Within PBEsol, TaNb3CN3 (space group Pmm2) is found to have a first-shell N bond distance (max.) of 2.271 Å.
Nb2WCrN4 (space group Amm2) was studied in PBEsol, where its first-shell N bond distance (max.) equals 2.195 Å.
ordered In0.75Al0.25N (space group Pm, No. 6) (biaxial ε∥ = -0.75%, (100) plane) was studied in r2SCAN, where its first-shell N bond distance (max.) equals 2.213 Å and its εzz (z normal to the (100) plane) equals 0.516 %.
Ti6CN5 (space group C2/m, No. 12) (biaxial ε∥ = -1%, (100) plane) was studied in r2SCAN, where its first-shell N bond distance (max.) equals 2.162 Å and its εzz (z normal to the (100) plane) equals 0.604 %.
Within LDA, In5GaN6 (space group Cm, No. 8) (ε_[001] = +1.6%, uniaxial) is found to have a first-shell N bond distance (max.) of 2.170 Å and a mean lateral strain ε_lat of -0.527 %.
Within PBEsol, ordered Ge1.5Si1.5N4 (space group Pm, No. 6) (ε_[001] = -1%, uniaxial) is found to have a first-shell N bond distance (max.) of 1.849 Å and a mean lateral strain ε_lat of 0.294 %.
Within r²SCAN+rVV10, AlBN2 (space group Pmm2) (at 3 GPa) is found to have a first-shell N bond distance (max.) of 1.552 Å and a relative volume change of -6.524 %.
Within PBE, YScAl2N4 (space group Pmm2, No. 25) is found to have a first-shell N bond distance (max.) of 2.355 Å.
Within r2SCAN, YScIn2N4 (space group Cm, No. 8) (biaxial ε∥ = -1%, (100) plane) is found to have a first-shell N bond distance (max.) of 2.392 Å and an εzz (z normal to the (100) plane) of 0.519 %.
GaB3N2P2 (space group Imm2, No. 44) (biaxial ε∥ = +0.8%, (010) plane) was studied in PBE+D3(BJ), where its first-shell N bond distance (max.) equals 1.668 Å and its εzz (z normal to the (010) plane) equals -1.136 %.
Within PBEsol, orthorhombic MgSiN2 is found to have a first-shell N bond distance (max.) of 1.763 Å.
Within PBEsol, Sn2Ge3SiN8 (space group Cm, No. 8) (ε_[001] = +2.4%, uniaxial) is found to have a first-shell N bond distance (max.) of 2.158 Å and a mean lateral strain ε_lat of -0.525 %.